At the r2SCAN meta-GGA level, F on O's site next to a vacancy of N in Si2N2O (Cmc21) (charge -2, atom: N with 3 Si at 1.68 to 1.91 Å, 2.5 Å from the defect) shows a QTAIM atomic charge of N in the ground state of -2.28 e and a defect-induced change in the Bader charge on nitrogen of 0.03 e. At the PBE0-D3(BJ) level, the gas-phase reaction SnH3(OMe) → SnH3 + OMe shows a Sn-O bond length to the leaving ligand in the reactant of 1.970 angstrom, a cumulative Wiberg-Mayer bond order of the leaving ligand to the remaining fragment of 0.72, a relaxed force constant (1/compliance constant) of the scissile bond of 316 N/m, a Bader fragment charge of the leaving ligand before dissociation of -0.65 e and a De (frozen fragment geometries) of 323 kJ/mol.